First-principles data

wurtzite GaN with Zn on 12.5% of the cation sites and Ti on 12.5% of the cation sites, stress-free, one quasi-random Ga36Zn6Ti6N48 cell by r2SCAN+rVV10 (remark: not checked against measurements) -> squared thickness-mode coupling factor k_t² 2.5 %
wurtzite AlN co-doped with Mg (16.7% of cation sites) and Ta (8.33% of cation sites), (0001) thin film under +1% biaxial strain, one quasirandom Al36Mg8Ta4N48 supercell by DFT (r2SCAN) (remark: the same calculation in r2SCAN+rVV10 missed its lab check) -> squared thickness-mode coupling factor k_t² 14.2 %